Simulation summary

Calculations on a (110) film of Ir4Rh4Ni (about 11 Å thick (on the ordered crystal's own axes), with Pt for the outermost Ir) with r²SCAN yield a work function φ of 5.24 eV.

With r²SCAN, we obtain for Hf substituting for Mo (Hf_Mo) in Ta₇Mo in P4/mmm (1 out of 4) a substitution energy E_sub of 0.57 eV.

Calculations on the (100) facet of Y₃AsS₂ in Immm (slab thickness = 5.9 Å) with GGA-PBEsol yield a calculated E_gap of 0.00 eV.

Calculations on a neutral Si-on-Ni antisite (site 1 of 3) in Ca2Ni4AlSi3 in P-4m2 (30-atom cell) with r²SCAN yield a mean outward displacement of first-shell atoms from the defect site of 0.100 Å and a maximum atomic displacement in the host lattice of 0.111 Å.

With HSE, we obtain for SrRhGe₃ in I4mm (remark: doubtful: it includes the strain energy of another functional's geometry) a formation enthalpy of -0.63 eV/atom.

With HSE, we obtain for Ba₃CaAu in Pm3̄m a DOS within ~0.4 eV of E_F of 1.030 states/eV per atom.

Calculations on the (100) surface of Au2Ag in Pnma (8.7 Å film) with r²SCAN (remark: doubtful: the k-mesh, or the interpolation on it, may be too coarse) yield a work function φ of 4.59 eV.

Calculations on CsKLu₂P₂O in I4mm with MACE-MPA-0 (machine-learned potential) yield a mean atomic volume of 26.5 Å³ per atom.

Calculations on a neutral Cu-on-Ti antisite defect (Cu_Ti) in TiCuAl₆ in Cmmm (32-atom cell, chemical potentials of the pure elements) with PET-OMAD-S (machine-learned potential) yield a formation enthalpy of 1.54 eV.

With PET-OMAD-S (machine-learned potential), we obtain for BeCu₂SiTe₄ in I4̄2m a formation enthalpy of -0.10 eV/atom.

With rMS-RPBEl, we obtain for Pu₂SeS in P4/mmm a magnetic moment per atom of 2.91 μ_B/atom.

With AM05, we obtain for Mo substituting for Fe (Mo_Fe) in MnFe in P6̄m2 (1 out of 18) (remark: doubtful: it includes the strain energy of another functional's geometry) a substitution energy E_sub of 0.92 eV.

With HSE, we obtain for Ca substituting for Ba in BaHOI in Pnma (1 in 8) a calculated largest energy gap near the Fermi level of 4.980 eV and a calculated energy separation between the highest filled and lowest empty states of 4.980 eV.

Calculations on K₂SrCr₂O₈ in R3̄m with GGA-PBEsol (remark: doubtful) yield a m_h* (harmonic average over directions) of 2.559 m0.

Calculations on Hf₃WC₄ in C2/m with PET-OMAD-S (machine-learned potential) (remark: without LO-TO splitting) yield a highest-frequency Γ mode without LO–TO splitting of 689 cm^-1.

Calculations on Cu₂ZrS₃ in C2/m with mBEEF yield a calculated direct gap E_g,dir of 0.904 eV.

With GGA-PBEsol, we obtain for Ti4WN5 in Fmmm a mean atomic volume of 9.5 Å³ per atom.

With r²SCAN, we obtain for the (001) facet of BaPdSn in P2₁3 (slab thickness = 10.6 Å) a work function φ of 3.31 eV.

Calculations on Cd₄HgS₂Se₃ in Cm with PET-OMAD-S (machine-learned potential) yield a compression modulus of 54 GPa.

Calculations on the (110) facet of CuPtSb in F4̄3m (slab thickness = 6.4 Å) with AM05 (remark: doubtful: it includes the strain energy of another functional's geometry) yield a γ_surf of 1.05 J/m².

Calculations on Pd₈AuSn₆ in R3̄ with OFR2 yield a DOS within ~0.4 eV of E_F of 0.396 states/eV per atom.

With r²SCAN, we obtain for Zn6S5Se in P1 a lattice parameter along the a axis of 3.839 Å, a cell length b of 3.839 Å and a lattice constant c of 19.00 Å.

Calculations on Ag₂HfCl₆ in P3̄1m with HISS+SOC yield a calculated direct gap E_g,dir of 4.914 eV.

With HSE, we obtain for the (100) facet of SrRhNiGa₂ in I4̄m2 (slab thickness = 6.2 Å) (remark: doubtful: it includes the strain energy of another functional's geometry) a γ_surf of 1.18 J/m².

Calculations on UCuO4 in P21/c with r²SCAN yield a calculated E_gap of 0.00 eV.

With GGA-PBEsol, we obtain for a neutral Sr self-interstitial (Srᵢ) in Sr₃Pd₇Si₂ in C2/m (36-atom supercell) a maximum atomic displacement in the host lattice of 1.783 Å.

Calculations on the (110) surface of HfTi3C2N2 in P4mm (10.9 Å film) with HSE yield a DOS within ~0.2 eV of E_F of 0.192 states/eV per atom.

With EAM (force field), we obtain for MoPt₃Cu₂ in P4/mmm a C44 of 74.26 GPa, a Poisson's ratio ν_H in the Hill approximation of 0.386, a polycrystalline longitudinal elastic wave velocity v_l of 3.995 km s⁻¹, a polycrystalline shear wave velocity of 1.724 km s⁻¹ and an elastic-constant Debye temperature T_D of 241.7 K.

Calculations on a neutral Rh-site vacancy (V_Rh) (site 2 of 3) in La₂Rh₄GaSn₃ in P4̄m2 (30-atom cell, chemical potentials of the pure elements) with GGA-PBEsol yield a formation enthalpy of 0.91 eV.

With r²SCAN+rVV10+SOC, we obtain for 2H-niobium(IV) sulfide a DOS within ~0.4 eV of E_F of 0.686 states/eV per atom.

With rVV10, we obtain for a two-dimensional (2D) nanosheet of YHSe₂ in P2₁/m (1L) an ionisation energy of 6.00 eV.

Calculations on Mn substituting for Ti (Mn_Ti) (14-fold site) in Ti₆CoGa₂ in P6̄2m (x_Mn = 16.7%) with GGA-PBEsol yield a DOS within ~0.4 eV of E_F of 1.010 states/eV per atom.